When Ti4In2Sn5Ge (space group Cm) is calculated with vdW-DF-C09, the electronic DOS in a window of about ±0.4 eV centered on the Fermi energy is 0.494 states/eV per atom.
When Ba8Cd3Cu3Zn2 (space group P1) is calculated with HSEsol, the electronic DOS in a window of about ±0.4 eV centered on the Fermi energy is 0.778 states/eV per atom.
We ran DFT-HSE06 on CoIn2 (space group Fddd) (at 7.5 GPa) and found that its electronic DOS in a window of about ±0.4 eV centered on the Fermi energy is 0.427 states/eV per atom.
When Fe6Cu3PdNi2 (space group P4/mmm) (-2.25% biaxial strain in the (001) plane) is calculated with DFT-HSE06, the electronic DOS in a window of about ±0.4 eV centered on the Fermi energy is 0.401 states/eV per atom, the electron spin polarization in an energy window around E_F is -46.04 % and the maximum atom-resolved spin moment is 3.223 μB.
We ran DFT (LDA) on ZrNH (space group P42/mmc) and found that its electronic DOS in a window of about ±0.4 eV centered on the Fermi energy is 0.121 states/eV per atom.
We ran r2SCAN+D3(BJ)-ATM on VWS3Se (space group P3m1) (at 2 GPa) and found that its electronic DOS in a window of about ±0.4 eV centered on the Fermi energy is 0.185 states/eV per atom, its electron spin polarization in an energy window around E_F is -47.19 % and its maximum atom-resolved spin moment is 0.926 μB.
When CrF2Sn2Te2 (space group P-4m2) is calculated with DFT-r2SCAN (remark: not the ground state), the electronic DOS in a window of about ±0.4 eV centered on the Fermi energy is 0.457 states/eV per atom and the maximum atom-resolved spin moment is 3.823 μB.
When Fe2La4OsRhSi8 (space group Cm) ((001)-plane biaxial strain: +1.5%) is calculated with optPBE-vdW, the electronic DOS in a window of about ±0.4 eV centered on the Fermi energy is 0.553 states/eV per atom, the strain-induced change in total energy is 5.676 meV per atom and the direction-averaged in-plane stress σ_ip (positive for tension) is 3.154 GPa.